Calculated properties

When TaRu in P4/mmm, #123 (+1% biaxial strain in (100), no Poisson relaxation) is calculated with DFT (PBEsol), the N(E) within ~0.2 eV of E$_{F}$ is 1.016 states/eV per atom, the mean carrier speed at the Fermi energy is 4.833 10⁵ m/s, the elastic strain energy is 5.185 meV/atom and the mean in-plane stress σ$_{∥}$ (positive = tensile) is 5.769 GPa. We ran OFR2 on WTaTe$_{4}$ in Cmm2, #35 and found that its N(E) within ~0.2 eV of E$_{F}$ is 0.536 states/eV per atom. When La$_{2}$Co$_{4}$MgZn in Amm2, #38 (constrained to the Sc$_{2}$Co$_{4}$MgZn lattice) is calculated with HISS, the N(E) within ~0.2 eV of E$_{F}$ is 0.397 states/eV per atom. We ran DFT-LDA on L12 ZrIr3 in Pm-3m and found that its N(E) within ~0.2 eV of E$_{F}$ is 0.693 states/eV per atom and its mean carrier speed at the Fermi energy is 5.225 10⁵ m/s. When PdAg in Fd-3m is calculated with AM05, the N(E) within ~0.2 eV of E$_{F}$ is 0.580 states/eV per atom. When TcCl6 in P-31m is calculated with r2SCAN+rVV10+SOC, the N(E) within ~0.2 eV of E$_{F}$ is 0.476 states/eV per atom, the max. atomic spin moment m$_{s}$ is 1.109 μB and the magnitude of the largest atomic orbital magnetic moment is 0.060 μB. We ran hybrid DFT (HSE06) on MoPd$_{8}$ in I4/mmm, #139 (+0.75% (001) biaxial strain) (remark: doubtful: the average over energy may be far from the value at the Fermi level itself, and can even change the other way) and found that its N(E) within ~0.2 eV of E$_{F}$ is 0.488 states/eV per atom. When V$_{6}$C$_{3}$P in R3, #146 is calculated with vdW-DF-C09, the N(E) within ~0.2 eV of E$_{F}$ is 0.757 states/eV per atom. We ran SCAN on WPd$_{4}$ in I4/m, #87 (remark: doubtful: the average over energy may be far from the value at the Fermi level itself, and can even change the other way) and found that its N(E) within ~0.2 eV of E$_{F}$ is 0.678 states/eV per atom. We ran DFT (PBEsol) on HfTa$_{2}$WC$_{3}$ in R3m, #160 and found that its N(E) within ~0.2 eV of E$_{F}$ is 0.340 states/eV per atom. When MoIr3 in P63/mmc (+3% uniaxial strain along [1-100], other dimensions held) is calculated with hybrid DFT (HSE06), the N(E) within ~0.2 eV of E$_{F}$ is 0.485 states/eV per atom, the elastic strain energy is 24.84 meV/atom and the uniaxial stress (+ tensile, − compressive) is 18.23 GPa. We ran DFT (r2SCAN) on NbVPt6 in P4/mmm and found that its N(E) within ~0.2 eV of E$_{F}$ is 0.540 states/eV per atom, its spin polarization P close to the Fermi level is 66.88 % and its max. atomic spin moment m$_{s}$ is 2.004 μB.